Computed values

When a (10-11) film of SrO (about 15 Å thick, with Se for the outermost O) is calculated with r2SCAN, the electron affinity (EA) is 5.3 eV.
We ran r2SCAN on CuMgP2Y(11-20) in No. 156 (16.0 Å film) and found that its electron affinity (EA) is 3.2 eV.
We ran r2SCAN on a thin (110)-oriented layer of I3InMn (about 8 Å thick (on the ordered crystal's own axes), with Cl for the outermost I) and found that its electron affinity (EA) is 3.8 eV.
When a thin (001)-oriented layer of zirconia (about 8 Å thick, with Se for the outermost O) is calculated with LDA, the electron affinity (EA) is 5.3 eV.
We ran r2SCAN+D3(BJ) on an ultrathin sheet of Hf2S8SnZr in No. 6 (1 layer) and found that its electron affinity (EA) is 5.6 eV.
We ran HISS on the (11-20) surface of TlCdInBr6 in P312 (3.5 Å film) and found that its electron affinity (EA) is 3.1 eV.
When HfS8Sn2Zr(1 0 0) in No. 119 (8.3 Å film) is calculated with HSE06, the electron affinity (EA) is 5.2 eV.
When KO5RuSr2(1 0 0) in No. 71 (7.7 Å film) is calculated with HSE06 (remark: not the ground state), the electron affinity (EA) is 1.9 eV.
When the (001) surface of BaAs2P in C2/m (13.5 Å film) is calculated with HSEsol, the electron affinity (EA) is 3.2 eV.
When the (010) surface of In2O3 in Pbcn (8.3 Å film) is calculated with LDA, the electron affinity (EA) is 6.4 eV. Experiment gives In2O3 (Ia-3) an electron affinity of 4.45 eV.
When BeF3Rb(0 0 1) in No. 19 (18.8 Å film) is calculated with LDA, the electron affinity (EA) is 1.1 eV.
When the (0001) surface of Rb2HfCl6 in R-3 (11.6 Å film) is calculated with WC, the electron affinity (EA) is 2.8 eV.
When a thin (100)-oriented layer of KNa2O4V (about 14 Å thick (on the ordered crystal's own axes)) is calculated with r2SCAN, the electron affinity (EA) is 2.6 eV.
When Cl substituting for Br in a sheet of ZrS2Br2 (25% Cl) is calculated with PBEsol (remark: doubtful: the result may have an error that comes from the set-up or the analysis), the electron affinity (EA) is 4.6 eV.
When an ultrathin sheet of ordered HfS0.5Se1.5 is calculated with LDA, the electron affinity (EA) is 5.3 eV.
When an ultrathin sheet of CdCl2SSn in No. 63 (1 layer) is calculated with TASK, the electron affinity (EA) is 2.3 eV.
We ran r2SCAN+D4 on an ultrathin sheet of ordered InTe0.5Se0.5 in No. 8 (4 layers) (remark: doubtful) and found that its electron affinity (EA) is 4.3 eV.
We ran r2SCAN+SOC on a (0 1 0)-oriented surface of imiterite (Ag2HgS2) in No. 14 (11.8 Å film) and found that its electron affinity (EA) is 4.5 eV.
When a sheet of BSe in P-3m1 (2 layers) is calculated with r2SCAN+D3(BJ), the electron affinity (EA) is 2.8 eV.
When the (010) surface of Sn4SeTe3 in P2/c (8.8 Å film) is calculated with r2SCAN, the electron affinity (EA) is 4.0 eV.
When Br6CrMgRb(11-20) in No. 149 (10.0 Å film) is calculated with HISS, the electron affinity (EA) is 5.0 eV.
When CdGeK2Se4(1 0 0) in No. 82 (3.8 Å film) is calculated with PBEsol, the electron affinity (EA) is 3.5 eV.
When an ultrathin sheet of Bi3S2Sb3Te7 in No. 1 (2 layers) is calculated with optB86b-vdW (remark: doubtful), the electron affinity (EA) is 4.4 eV.
We ran HISS on ordered In0.2Al0.8N(1 0 0) in No. 82 (10.6 Å film) and found that its electron affinity (EA) is 4.4 eV.